First-principles data

## CaGa4O7 [C2/c, No. 15]
r2SCAN results
hole effective mass at 3° from the c axis: 1.0 m_e
m* of holes at 3° from the normal to (100): 34 m_e

## Y2CuSb4 [P-4m2, No. 115]
r2SCAN+rVV10 results
minimum Cu–Sb interatomic distance: 2.53 Å
shortest Sb–Sb bond length: 3.04 Å
minimum Y–Cu interatomic distance: 3.10 Å